Compound; Case; Functional; Remark; Result
rhombohedral InGaZnO₄ (R3m) with Zr substituting for 11.1% of the Ga (1.4×10²¹ dopants per cm³); crystal with separate Ga and Zn layers, neutral dopants in a periodic supercell, undoped r2SCAN lattice parameters, without SOC; HSE06 on r2SCAN geometries; this method missed its lab check; "Fermi level position above the VBM 4.288 eV; energy upshift ΔE of the fundamental absorption edge 1.306 eV; m*_opt (electrons) 0.450 mₑ; intraband plasma frequency 2.04 eV"
P-4m2 phase of Si₃Ge with arsenic substituted for 2.08% of its silicon atoms (7.5×10²⁰ dopants per cm³); ordered alloy, periodic array of neutral dopants, site beside 2 Si and 2 Ge, at the undoped r2SCAN lattice, site symmetry mm2, no spin-orbit coupling; r2SCAN; "the same calculation in HSE06 missed its lab check; another form is close in energy, and other methods may prefer it; the sampled k-points may miss some valleys"; "Fermi level position above the VBM 0.935 eV; m*_opt (electrons) 0.453 mₑ; intraband plasma frequency 1.51 eV"
In₂O₃ (Ia-3) at a substitutional Cl doping level of 1.9×10²¹/cm³ (4.17% of O positions); periodically repeated neutral dopants, lattice constants fixed at the undoped r2SCAN values, no SOC; TASK on r2SCAN geometries; the same calculation in HSE06 missed its lab check; "Fermi level position above the VBM 4.217 eV; energy upshift ΔE of the fundamental absorption edge 1.582 eV; m*_opt (electrons) 0.465 mₑ; intraband plasma frequency 2.38 eV"
β-Ga₂O₃ (C2/m) with 2.78% I occupancy of the O sublattice (N_I = 1.6×10²¹ cm⁻³); periodic array of neutral dopants, site beside 3 Ga (1 of them tetrahedral), at the undoped r2SCAN lattice, no spin-orbit coupling; HSE06 on r2SCAN geometries; "this method missed its lab check; forms that distort the whole host were lower; the Fermi level is uncertain"; "Fermi level position above the VBM 5.586 eV; energy upshift ΔE of the fundamental absorption edge 1.461 eV"
F-43m GaAs containing 6.9×10²⁰ cm⁻³ of S_As defects (3.12% of As sites); periodically repeated neutral dopants, lattice constants fixed at the undoped r2SCAN values, no SOC; LAK on r2SCAN geometries; "the same calculation in HSE06 missed its lab check; the sampled k-points may miss some valleys"; "Fermi level position above the VBM 1.933 eV; energy upshift ΔE of the fundamental absorption edge 0.570 eV; m*_opt (electrons) 0.228 mₑ; intraband plasma frequency 2.04 eV"
ZnO (hexagonal, P63mc) with 2.78% Mo occupancy on the Zn site (1.2×10²¹ cm⁻³); ordered doping, neutral 3m-symmetry centers, lattice parameters constrained to undoped r2SCAN values, excluding spin-orbit coupling; r2SCAN; "the same calculation in HSE06 missed its lab check; the Fermi level is uncertain"; "Fermi level position above the VBM 2.811 eV; energy upshift ΔE of the fundamental absorption edge 1.788 eV"
SiGe (F-43m) with Bi on 3.12% of the Si sites (7.3×10²⁰ cm⁻³); ordered alloy, periodic array of neutral dopants, at the undoped r2SCAN lattice, no spin-orbit coupling; LAK on r2SCAN geometries; "the same calculation in HSE06 missed its lab check; the band is ill-defined at some k-points; the Fermi level is uncertain"; Fermi level position above the VBM 1.252 eV
F-43m InAs containing 5.6×10²⁰ cm⁻³ of Se_As defects (3.12% of As sites); neutral dopant repeated periodically, cell clamped at the dopant-free r2SCAN+rVV10 lattice, SO coupling ignored; r2SCAN; "the same calculation in HSE06 missed its lab check; the sampled k-points may miss some valleys"; "Fermi level position above the VBM 1.438 eV; energy upshift ΔE of the fundamental absorption edge 1.422 eV; m*_opt (electrons) 0.240 mₑ; intraband plasma frequency 1.79 eV"
GaAs (space group F-43m) doped with S to 1.4×10²¹ cm⁻³ (6.25% substitution of As); periodically repeated neutral dopants, lattice constants fixed at the undoped r2SCAN values, no SOC; LAK on r2SCAN geometries; "the same calculation in HSE06 missed its lab check; the Fermi level is uncertain; the sampled k-points may miss some valleys"; "Fermi level position above the VBM 2.081 eV; energy upshift ΔE of the fundamental absorption edge 0.733 eV"
SnO2 (P42/mnm) with Cl on 3.12% of the O sites (1.7×10²¹ cm⁻³); periodic array of neutral dopants, at the undoped r2SCAN lattice, site symmetry mm2, no spin-orbit coupling; LAK on r2SCAN geometries; "the same calculation in HSE06 missed its lab check; another form is close in energy, and other methods may prefer it"; "Fermi level position above the VBM 3.699 eV; energy upshift ΔE of the fundamental absorption edge 1.747 eV; m*_opt (electrons) 0.470 mₑ; intraband plasma frequency 2.25 eV"
As-doped Si (Fd-3m, 9.2×10²⁰ cm⁻³, 1.85 at.% substitutional As); periodically repeated neutral dopants, lattice constants fixed at the undoped r2SCAN values, no SOC; r2SCAN; "the same calculation in HSE06 missed its lab check; the Fermi level is uncertain"; Fermi level position above the VBM 1.030 eV
SiGe (space group F-43m) doped with P to 1.5×10²¹ cm⁻³ (6.25% substitution of Si); ordered alloy, periodically repeated neutral dopants, lattice constants fixed at the undoped r2SCAN values, no SOC; r2SCAN; "the same calculation in HSE06 missed its lab check; the sampled k-points may miss some valleys"; "Fermi level position above the VBM 1.115 eV; m*_opt (electrons) 0.406 mₑ; intraband plasma frequency 2.23 eV"
InGaZnO4 (R3m) with Ti on 11.1% of the In sites (1.4×10²¹ cm⁻³); crystal with Ga and Zn in separate layers, periodic array of neutral dopants, at the undoped r2SCAN lattice, no spin-orbit coupling; TASK on r2SCAN geometries; "the same calculation in HSE06 missed its lab check; dopant states pin the Fermi level, so the carrier count is an estimate"; "Fermi level position above the VBM 3.302 eV; energy upshift ΔE of the fundamental absorption edge 0.638 eV"
GaAs (space group F-43m) doped with Te to 1.4×10²¹ cm⁻³ (6.25% substitution of As); periodically repeated neutral dopants, lattice constants fixed at the undoped r2SCAN values, no SOC; HSE06 on r2SCAN geometries; "this method missed its lab check; the sampled k-points may miss some valleys"; "Fermi level position above the VBM 2.148 eV; energy upshift ΔE of the fundamental absorption edge 0.904 eV; m*_opt (electrons) 0.236 mₑ; intraband plasma frequency 2.83 eV"
InGaZnO4 (R3m) with H on 2.78% of the O sites (1.4×10²¹ cm⁻³); crystal with Ga and Zn in separate layers, periodic array of neutral dopants, site beside 1 Ga and 3 Zn, at the undoped r2SCAN lattice, site symmetry m, no spin-orbit coupling; TASK on r2SCAN geometries; the same calculation in HSE06 missed its lab check; "Fermi level position above the VBM 3.966 eV; energy upshift ΔE of the fundamental absorption edge 1.310 eV; m*_opt (electrons) 0.527 mₑ; intraband plasma frequency 1.89 eV"
3C polytype of SiC (F-43m) with nitrogen substituting for 3.12% of the carbon at a dopant density of 1.5×10²¹ cm⁻³; periodically repeated neutral dopants, lattice constants fixed at the undoped r2SCAN values, no SOC; LAK on r2SCAN geometries; the same calculation in HSE06 missed its lab check; "Fermi level position above the VBM 2.719 eV; m*_opt (electrons) 0.379 mₑ; intraband plasma frequency 2.35 eV"
ZnO (P63mc) with La on 2.78% of the Zn sites (1.2×10²¹ cm⁻³); periodic array of neutral dopants, at the undoped r2SCAN lattice, no spin-orbit coupling; r2SCAN; the same calculation in HSE06 missed its lab check; "Fermi level position above the VBM 2.469 eV; energy upshift ΔE of the fundamental absorption edge 1.373 eV; m*_opt (electrons) 0.473 mₑ; intraband plasma frequency 1.85 eV"
GaN (P63mc) with Ge on 2.78% of the Ga sites (1.2×10²¹ cm⁻³); periodic array of neutral dopants, at the undoped r2SCAN lattice, no spin-orbit coupling; LAK on r2SCAN geometries; the same calculation in HSE06 missed its lab check; "Fermi level position above the VBM 3.925 eV; energy upshift ΔE of the fundamental absorption edge 1.409 eV; m*_opt (electrons) 0.460 mₑ; intraband plasma frequency 1.91 eV"
heavily P-doped Si₃Ge (P-4m2, doping level 1.5×10²¹ cm⁻³, 4.17% of Si replaced); ordered alloy, periodic array of neutral dopants, site beside 4 Si, at the undoped r2SCAN lattice, site symmetry -42m, no spin-orbit coupling; LAK on r2SCAN geometries; "the same calculation in HSE06 missed its lab check; another form is close in energy, and other methods may prefer it; the sampled k-points may miss some valleys"; "Fermi level position above the VBM 1.445 eV; m*_opt (electrons) 0.493 mₑ; intraband plasma frequency 2.05 eV"
P-4m2 phase of Si₃Ge with antimony substituted for 3.12% of its germanium atoms (3.8×10²⁰ dopants per cm³); ordered alloy, periodically repeated neutral dopants, lattice constants fixed at the undoped r2SCAN values, no SOC; TASK on r2SCAN geometries; "the same calculation in HSE06 missed its lab check; the sampled k-points may miss some valleys"; "Fermi level position above the VBM 1.047 eV; m*_opt (electrons) 0.426 mₑ; intraband plasma frequency 1.10 eV"
F-43m InP containing 6.1×10²⁰ cm⁻³ of Se_P defects (3.12% of P sites); neutral dopant repeated periodically, cell clamped at the dopant-free r2SCAN+rVV10 lattice, SO coupling ignored; HSE06 on r2SCAN geometries; "this method missed its lab check; the sampled k-points may miss some valleys"; "Fermi level position above the VBM 2.358 eV; energy upshift ΔE of the fundamental absorption edge 1.070 eV; m*_opt (electrons) 0.270 mₑ; intraband plasma frequency 1.77 eV"
3C-SiC (space group F-43m) with 1.56% of the Si atoms replaced by Te (7.6×10²⁰ cm⁻³); periodically repeated neutral dopants, lattice constants fixed at the undoped r2SCAN values, no SOC; HSE06 on r2SCAN geometries; this method missed its lab check; "Fermi level position above the VBM 2.741 eV; m*_opt (electrons) 0.363 mₑ; intraband plasma frequency 2.40 eV"
ZnO (hexagonal, P63mc) with 2.78% Y occupancy on the Zn site (1.2×10²¹ cm⁻³); periodically repeated neutral dopants, lattice constants fixed at the undoped r2SCAN values, no SOC; HSE06 on r2SCAN geometries; this method missed its lab check; "Fermi level position above the VBM 3.627 eV; energy upshift ΔE of the fundamental absorption edge 1.258 eV; m*_opt (electrons) 0.439 mₑ; intraband plasma frequency 1.92 eV"
3C polytype of SiC (F-43m) with antimony substituting for 3.7% of the silicon at a dopant density of 1.8×10²¹ cm⁻³; periodically repeated neutral dopants, lattice constants fixed at the undoped r2SCAN values, no SOC; LAK on r2SCAN geometries; the same calculation in HSE06 missed its lab check; "Fermi level position above the VBM 2.741 eV; m*_opt (electrons) 0.387 mₑ; intraband plasma frequency 2.53 eV"